CaAsO₂Cl in P2₁/m, monoclinic | SevenNet-0 (machine-learned potential) | E_f: -2.05 eV atom⁻¹
ordered Cs₁.₂₅K₀.₇₅S₀.₅Se₀.₅ in Cm, monoclinic, -2.4% uniaxial strain parallel to [100] | r2SCAN meta-GGA | lattice parameter along the a axis: 18.43 Å | cell parameter along the b axis: 5.772 Å | lattice parameter c: 9.924 Å | density: 3.205 g/cm3 | nearest-neighbor distance averaged over all atoms: 3.377 Å | shortest bond length from S to its first coordination sphere: 3.251 Å
TiAuZn in P6₃/mmc, hexagonal | PBEsol+SOC | DOS near E_F (about ±0.2 eV): 0.598 states/eV per atom
SrPtGe3 in I4mm, +2.4% uniaxial strain along [001] | r²SCAN+SOC | DOS near E_F (about ±0.2 eV): 0.296 states/eV per atom | E(ε) − E(0): 3.273 meV per atom | uniaxial stress (tension positive): 2.208 GPa
silicon in Ia3̄, cubic, -1.2% uniaxial strain parallel to [111] | r2SCAN meta-GGA | lattice parameter along the a axis: 6.627 Å | density: 2.564 g/cm3 | nearest-neighbor distance averaged over all atoms: 2.315 Å | shortest bond length from Si to its first coordination sphere: 2.314 Å | d_max from Si to its first coordination shell: 2.391 Å | ⟨ε_⊥⟩: 0.234 %; vs experimental value: Si (Si(III), cI16, Ia-3): a = 6.636 Å (metastable phase made under pressure); Si (Si-III (gamma), cubic, Ia-3): density 2.559 g/cm³ (metastable, after pressure release)
Mg₂CdZn₃O₆ in P3m1, trigonal, (101̄0) in-plane biaxial strain of -1.6% | DFT-LDA | computed minimum direct energy gap: 1.399 eV
H₆O₂ICl in R3m, rhombohedral | optB88-vdW (remark: doubtful: it relaxed to a cell whose proportions differ from the given one's by over 8%) | atomic volume: 12.8 Å³/atom
zinc-blende gallium antimonide in F4̄3m, cubic, (001) in-plane biaxial strain of -2% | r²SCAN+D4 | E(ε) − E(0): 6.699 meV per atom | mean biaxial stress (tension positive): -1.977 GPa
SrZrPd₂ in P4/mmm, tetragonal, (001) in-plane biaxial strain of -1% | DFT (PBEsol) (remark: doubtful: the k-mesh, or the interpolation on it, may be too coarse; without LO-TO splitting) | highest phonon wavenumber at q = 0 (without LO–TO splitting): 182 cm^-1
chalcopyrite copper aluminum diselenide, +2.25% uniaxial strain parallel to [110] | DFT (PBEsol) | E(ε) − E(0): 2.635 meV per atom | uniaxial stress (tension positive): 1.764 GPa
K4PdPtS4 in Cm | PET-OMat-S (machine-learned potential) | bulk modulus B: 33 GPa
SnMgSeTe in P63mc | MS1 (remark: doubtful: it includes the strain energy of another functional's geometry) | E_f: -0.65 eV atom⁻¹